Simulation summary

r2SCAN+rVV10 run on F5MnRb2 (P4/mmm), Mg_Mn center, 1 in every 4 substituted (remark: doubtful: the cell isn't fully relaxed) finished: total spin moment per cell = 3.471 μB, maximum site-projected spin moment = 3.390 μB
GGA-PBEsol run on Nb5Ti (Cmmm) finished: density of states within about 0.2 eV of the Fermi energy = 1.549 states/eV per atom, polycrystalline shear modulus in the Voigt-Reuss-Hill approximation = 31.96 GPa, Hill-averaged Young's modulus = 90.16 GPa, Poisson's ratio (Hill) = 0.411, polycrystalline longitudinal sound velocity = 5.073 km/s, polycrystalline transverse sound velocity = 1.976 km/s
r2SCANh run on Cd4Hg2SeTe5 (P3m1), neutral Cd_Hg center (next to 1 Se and 3 Te), simulation box of 36 atoms finished: computed largest energy gap near the Fermi level = 0.867 eV, computed electronic gap between occupied and empty levels = 0.867 eV
HSE run on CoRuTaTi (Pmmm), Pd_Co center, 1 in every 8 substituted finished: density of states within about 0.4 eV of the Fermi energy = 0.335 states/eV per atom, spin polarization ratio near the Fermi energy = 24.72 %, total spin moment per cell = 14.75 μB, maximum site-projected spin moment = 1.880 μB